DFT results

[r²SCAN] amorphous Ga-Zn mixed oxide with a molar Ga-to-Zn ratio of 2:1, Ga atom (bonded to 5 O; 3.90 Å from the defect) at an O vacancy (charge +2; the missing O was bonded to 3 Ga; nearest metals Ga at 2.7 Å, Ga at 2.7 Å, Ga at 3.3 Å, Zn at 3.3 Å and Ga at 3.3 Å) (remark: not checked against measurements; a learned potential made the glass; without the cell's charged background, about 0.2 eV higher per unit of positive charge; with the core hole its sign may differ): initial-state contribution to the Ga 1s binding energy shift from the average over Ga atoms in the defect-free film = -0.40 eV, Ga 1s binding energy shift in the initial-state approximation, relative to the same atom without the defect = -0.04 eV
[r²SCAN] amorphous In-Ga oxide (In:Ga = 1:2), Ga atom (bonded to 4 O; 3.51 Å from the defect) at interstitial H (charge +1; as a hydroxyl; nearest metals Ga at 2.3 Å, In at 2.7 Å, Ga at 3.1 Å, In at 3.3 Å and Ga at 3.3 Å) (remark: not checked against measurements; a learned potential made the glass; without the cell's charged background, about 0.2 eV higher per unit of positive charge; with the core hole its sign may differ): initial-state contribution to the Ga 1s binding energy shift from the average over Ga atoms in the defect-free film = -0.14 eV, Ga 1s binding energy shift in the initial-state approximation, relative to the same atom without the defect = 0.12 eV
[r²SCAN] Ga2O3 with an amorphous structure, Ga atom (bonded to 5 O; to 4 O without the defect; 3.20 Å from the defect) at an O vacancy (charge +2; the missing O was bonded to 3 Ga; nearest metals Ga at 1.9 Å, Ga at 2.4 Å, Ga at 2.7 Å, Ga at 3.0 Å and Ga at 3.2 Å) (remark: not checked against measurements; a learned potential made the glass; without the cell's charged background, about 0.2 eV higher per unit of positive charge; with the core hole its sign may differ): initial-state contribution to the Ga 1s binding energy shift from the average over Ga atoms in the defect-free film = 0.51 eV, Ga 1s binding energy shift in the initial-state approximation, relative to the same atom without the defect = 0.45 eV
[r²SCAN] amorphous In-Ga oxide (In:Ga = 1:5), Ga atom (bonded to 4 O and 1 H; to 4 O without the defect; 1.63 Å from the defect) at an O vacancy holding one H (charge -1; as H on metal; the missing O was bonded to 3 Ga; nearest metals Ga at 1.6 Å, Ga at 1.8 Å, Ga at 2.5 Å, Ga at 3.4 Å and Ga at 3.6 Å) (remark: not checked against measurements; a learned potential made the glass; metals trap two of the electrons, and in HSE06 such forms are almost never as stable as charge +1; without the cell's charged background, about 0.2 eV higher per unit of positive charge; with the core hole its sign may differ): initial-state contribution to the Ga 1s binding energy shift from the average over Ga atoms in the defect-free film = -0.06 eV, Ga 1s binding energy shift in the initial-state approximation, relative to the same atom without the defect = -0.14 eV
[r²SCAN] amorphous Ga-Zn oxide (Ga:Zn = 1:1), Ga atom (bonded to 5 O; 3.37 Å from the defect) at an O vacancy (charge 0; the missing O was bonded to 1 Ga and 3 Zn; nearest metals Zn at 1.6 Å, Ga at 1.6 Å, Zn at 1.8 Å, Ga at 3.0 Å and Zn at 3.0 Å) (remark: not checked against measurements; a learned potential made the glass; with the core hole its sign may differ): initial-state contribution to the Ga 1s binding energy shift from the average over Ga atoms in the defect-free film = -0.22 eV, Ga 1s binding energy shift in the initial-state approximation, relative to the same atom without the defect = -0.08 eV
[r²SCAN] amorphous In-Ga-Zn oxide (In:Ga:Zn = 1:4:1), Ga atom (bonded to 4 O; 3.73 Å from the defect) at an O vacancy (charge +2; the missing O was bonded to 1 In, 2 Ga and 1 Zn; nearest metals Ga at 1.9 Å, Zn at 2.2 Å, In at 2.3 Å, Ga at 2.4 Å and Ga at 3.5 Å) (remark: not checked against measurements; a learned potential made the glass; includes a lasting rearrangement of the glass; without the cell's charged background, about 0.2 eV higher per unit of positive charge; with the core hole its sign may differ): initial-state contribution to the Ga 1s binding energy shift from the average over Ga atoms in the defect-free film = 0.67 eV, Ga 1s binding energy shift in the initial-state approximation, relative to the same atom without the defect = 0.12 eV
[r²SCAN] amorphous In-Ga-Zn oxide (In:Ga:Zn = 3:2:1), Ga atom (bonded to 5 O; 2.45 Å from the defect) at interstitial H (charge +1; as a hydroxyl; nearest metals Ga at 2.4 Å, In at 2.6 Å, Ga at 2.7 Å, Ga at 2.7 Å and In at 3.2 Å) (remark: not checked against measurements; a learned potential made the glass; without the cell's charged background, about 0.2 eV higher per unit of positive charge; with the core hole its sign may differ): initial-state contribution to the Ga 1s binding energy shift from the average over Ga atoms in the defect-free film = -0.04 eV, Ga 1s binding energy shift in the initial-state approximation, relative to the same atom without the defect = 0.40 eV
[r²SCAN] amorphous In-Ga oxide (In:Ga = 1:1), Ga atom (bonded to 4 O; 3.26 Å from the defect) at interstitial H (charge -1; as a hydroxyl; nearest metals Ga at 2.3 Å, Ga at 2.6 Å, In at 2.6 Å, Ga at 2.7 Å and In at 2.7 Å) (remark: not checked against measurements; a learned potential made the glass; metals trap two of the electrons, and in HSE06 such forms are almost never as stable as charge +1; includes a lasting rearrangement of the glass; without the cell's charged background, about 0.2 eV higher per unit of positive charge; with the core hole its sign may differ): initial-state contribution to the Ga 1s binding energy shift from the average over Ga atoms in the defect-free film = 0.22 eV, Ga 1s binding energy shift in the initial-state approximation, relative to the same atom without the defect = -0.24 eV